compound, symmetry, theory, result
Li6NH3, C2/c, PBE, ΔEf -0.34 eV/atom
monoclinic KIn(CN2)2, C2/m, r2SCAN, magnetization M 0.00 Bohr magnetons per atom
Hf3Nb2Ir3, P63/mcm, "a learned potential, which relaxed it where DFT didn't", MLIP-relaxed volume 17.86 A^3/atom; ΔEf (MLIP-only relaxation) -0.749 eV/atom; MLIP E_hull (MLIP-relaxed structure) 9 meV/atom
orthorhombic NaLiMn3S4, Fmm2, r2SCAN, ΔEf -1.21 eV/atom